tetragonal intermetallic MgLaSn in No. 139 was studied in PET-OMat-S (machine-learned potential), where its arithmetic mean of the Voigt and Reuss shear moduli equals 32.56 GPa, its Young's modulus (Voigt–Reuss–Hill average) equals 80.14 GPa, its elastic constant C11 equals 88.18 GPa, its elastic constant C12 equals 46.74 GPa, its elastic constant C13 equals 18.99 GPa and its elastic constant C33 equals 101.3 GPa.
tetragonal intermetallic Pd₂Cu₉Au₃ in No. 139 was studied in SevenNet-l3i5 (machine-learned potential), where its arithmetic mean of the Voigt and Reuss shear moduli equals 34.18 GPa, its Young's modulus (Voigt–Reuss–Hill average) equals 93.89 GPa, its maximum zone-centre phonon frequency ω_max of the modelled cell equals 234.9 cm-1, its mixing energy relative to PdAu₆ and PdCu₆ in the P4/mmm structure equals -37.98 meV/atom, its νH equals 0.374 and its polycrystalline P-wave velocity equals 3.953 km/s.
monoclinic FeNb₂O₆ (iron niobium oxide) in No. 12 was studied in SevenNet-0 (machine-learned potential), where its arithmetic mean of the Voigt and Reuss shear moduli equals 44.54 GPa, its Young's modulus (Voigt–Reuss–Hill average) equals 118.0 GPa, its νH equals 0.324, its polycrystalline P-wave velocity equals 5.976 km/s, its transverse elastic wave velocity in the polycrystal equals 3.047 km/s and its θD from elastic constants equals 432.4 K.
orthorhombic intermetallic Sc₂ZnAl₃ in No. 25 was studied in SevenNet-0 (machine-learned potential), where its arithmetic mean of the Voigt and Reuss shear moduli equals 36.02 GPa, its Young's modulus (Voigt–Reuss–Hill average) equals 94.45 GPa and its νH equals 0.311.
Within SevenNet-l3i5 (machine-learned potential), tetragonal ordered SrCaSi₀.₇₅Ge₀.₂₅ in No. 107 is found to have an arithmetic mean of the Voigt and Reuss shear moduli of 15.57 GPa, a Young's modulus (Voigt–Reuss–Hill average) of 40.33 GPa, a maximum zone-centre phonon frequency ω_max of the modelled cell of 233.3 cm-1, a mixing energy relative to SrCaGe and SrCaSi in the P4/nmm structure of 0.739 meV/atom, a νH of 0.295 and a polycrystalline P-wave velocity of 4.286 km/s.
Within PET-OMat-S (machine-learned potential), monoclinic SrCoGe₂O₆ in No. 15 is found to have an arithmetic mean of the Voigt and Reuss shear moduli of 44.93 GPa, a Young's modulus (Voigt–Reuss–Hill average) of 116.2 GPa, a νH of 0.293, a polycrystalline P-wave velocity of 5.575 km/s, a transverse elastic wave velocity in the polycrystal of 3.018 km/s and a θD from elastic constants of 425.9 K.
orthorhombic ordered Ta₁.₅Nb₁.₅W₂Mo₂ in No. 65 was studied in PET-MAD-S 1.6 (machine-learned potential), where its arithmetic mean of the Voigt and Reuss shear moduli equals 77.28 GPa, its Young's modulus (Voigt–Reuss–Hill average) equals 201.2 GPa, its maximum zone-centre phonon frequency ω_max of the modelled cell equals 215.9 cm-1, its mixing energy relative to Ta₃W₂Mo₂ and Nb₃W₂Mo₂ in the Fmmm structure equals -2.084 meV/atom, its νH equals 0.302 and its polycrystalline P-wave velocity equals 4.448 km/s.
Within DFT-PBEsol, orthorhombic In₂MnTeO₈ in No. 65 is found to have an arithmetic mean of the Voigt and Reuss shear moduli of 72.88 GPa, a Young's modulus (Voigt–Reuss–Hill average) of 191.7 GPa, a largest on-site spin moment of 2.494 Bohr magnetons, a νH of 0.315, a polycrystalline P-wave velocity of 6.506 km/s and a transverse elastic wave velocity in the polycrystal of 3.381 km/s.
Within MACE-MPA-0 (machine-learned potential), trigonal CaSn₂Te₃ (calcium tin telluride) in No. 164 is found to have an arithmetic mean of the Voigt and Reuss shear moduli of 21.10 GPa, a Young's modulus (Voigt–Reuss–Hill average) of 53.28 GPa, an elastic constant C11 of 62.95 GPa, an elastic constant C12 of 18.81 GPa, an elastic constant C13 of 28.57 GPa and an elastic constant C33 of 59.58 GPa.
trigonal Sn₃S₅Se in No. 157 was studied in SevenNet-l3i5+D3(BJ) (machine-learned potential), where its arithmetic mean of the Voigt and Reuss shear moduli equals 18.36 GPa, its Young's modulus (Voigt–Reuss–Hill average) equals 46.54 GPa, its elastic constant C11 equals 109.1 GPa, its elastic constant C12 equals 40.08 GPa, its elastic constant C13 equals 13.49 GPa and its elastic constant C33 equals 26.95 GPa.
rhombohedral K₂MnReF₁₂ (potassium manganese rhenium fluoride) in No. 166 was studied in SevenNet-0 (machine-learned potential), where its arithmetic mean of the Voigt and Reuss shear moduli equals 4.80 GPa, its Young's modulus (Voigt–Reuss–Hill average) equals 13.30 GPa, its elastic constant C11 equals 29.71 GPa, its elastic constant C12 equals 22.43 GPa, its elastic constant C13 equals 9.95 GPa and its elastic constant C33 equals 33.05 GPa.
Within PET-OMat-S (machine-learned potential), Ti7NbN8 in R-3m is found to have an arithmetic mean of the Voigt and Reuss shear moduli of 146.7 GPa, a Young's modulus (Voigt–Reuss–Hill average) of 373.9 GPa, an elastic constant C11 of 462.3 GPa, an elastic constant C12 of 170.8 GPa, an elastic constant C13 of 196.1 GPa and an elastic constant C33 of 438.4 GPa.
Within SevenNet-0 (machine-learned potential), tetragonal Ti₂IrSi₂ (titanium iridium silicide) in No. 127 is found to have an arithmetic mean of the Voigt and Reuss shear moduli of 45.42 GPa, a Young's modulus (Voigt–Reuss–Hill average) of 124.3 GPa, an elastic constant C11 of 252.8 GPa, an elastic constant C12 of 171.1 GPa, an elastic constant C13 of 133.7 GPa and an elastic constant C33 of 146.6 GPa.
tetragonal ordered Ti₂Pt₂Al₀.₅In₀.₅Sb in No. 82 was studied in PET-OMat-S+D3(BJ) (machine-learned potential), where its arithmetic mean of the Voigt and Reuss shear moduli equals 60.44 GPa, its Young's modulus (Voigt–Reuss–Hill average) equals 159.7 GPa, its maximum zone-centre phonon frequency ω_max of the modelled cell equals 331.9 cm-1, its νH equals 0.321, its polycrystalline P-wave velocity equals 4.807 km/s and its transverse elastic wave velocity in the polycrystal equals 2.469 km/s.
monoclinic Sb₄As₂Se₂S in No. 12 was studied in SevenNet-l3i5 (machine-learned potential) (remark: doubtful: it relaxed to a cell whose proportions differ from the given one's by over 8%), where its arithmetic mean of the Voigt and Reuss shear moduli equals 8.07 GPa, its Young's modulus (Voigt–Reuss–Hill average) equals 21.04 GPa, its maximum zone-centre phonon frequency ω_max of the modelled cell equals 184.6 cm-1, its mixing energy relative to Sb₄As₂Se₃ and Sb₄As₂S₃ in the C2/m structure equals 5.842 meV/atom, its νH equals 0.304 and its polycrystalline P-wave velocity equals 2.334 km/s.
tetragonal intermetallic Sc₂ZnAl in No. 123 was studied in PET-MAD-S 1.6 (machine-learned potential), where its arithmetic mean of the Voigt and Reuss shear moduli equals 47.96 GPa, its Young's modulus (Voigt–Reuss–Hill average) equals 118.4 GPa, its elastic constant C11 equals 108.5 GPa, its elastic constant C12 equals 55.06 GPa, its elastic constant C13 equals 59.24 GPa and its elastic constant C33 equals 105.6 GPa.